Simulation summary

formula & space group & method & result \\
\hline
CaCO$_{3}$·H$_{2}$O & P3$_{1}$ & r2SCAN+rVV10 & hole effective mass in the ab plane 39 m_0 \\
DyMg$_{2}$Cu$_{9}$ & P6$_{3}$/mmc & r²SCAN & NN Cu–Cu separation 2.45 Å; Dy–Cu nearest-neighbor distance 2.86 Å; Mg–Cu nearest-neighbor distance 2.87 Å \\
Y$_{3}$MgSc$_{3}$Se$_{8}$ & R$\bar{3}$m & r²SCAN & average Bader volume of Y 15.5 Å³; average Bader volume of Mg 6.0 Å³; average Bader volume of Sc 11.5 Å³; average Bader volume of Se 32.7 Å³ \\
Dy$_{2}$Cu(SO$_{4}$)$_{2}$(TeO$_{3}$)$_{2}$ & P$\bar{1}$ & r²SCAN & electron effective mass for density of states calculations 19 m_0; effective density of states at the conduction band edge at room temperature 2.1e+21 cm^-3; separation between the lowest conduction band and the next one of the same spin 2.11 eV; hole density-of-states effective mass 18 m_0; effective density of states in the valence band at room temperature 1.9e+21 cm^-3; VB1–VB2 splitting in the spin channel of the VBM 0.29 eV \\
LiBi$_{2}$PdO$_{6}$ & R3 & r2SCAN shifted to the HSE06 gap & index of refraction at 589 nm for light polarized perpendicular to the c-axis 3.23; refractive index n$_{c}$ at 589 nm 2.66 \\
Y$_{4}$BiPSe$_{2}$ & P2/m & r2SCAN+rVV10 & interband ε$_{2}$ at 0.5 eV 15; interband ε$_{2}$ at 0.75 eV 4.7; interband ε$_{2}$ at 1 eV 2.9; interband ε$_{2}$ at 1.25 eV 8.0; interband ε$_{2}$ at 1.5 eV 4.9; interband ε$_{2}$ at 2 eV 5.2 \\
YPdGe$_{2}$ & Cmcm & r²SCAN & avg. Im ε$_{inter}$ for λ from 800 to 2500 nm 32 \\
Mg2CoWO6 & P21/c & HSE06 & theoretical min. direct gap 3.59 eV; theoretical E$_{g}$ (with SOC) 3.48 eV \\